DFT results

Within the Bethe-Salpeter equation (on r2SCAN's bands), Sr6Ti4IrNbV12O48 in P-1 (gap: HSE06) is found to have a BSE binding energy of the lowest singlet exciton of 0.669 eV and an exciton singlet–triplet splitting of 113.4 meV.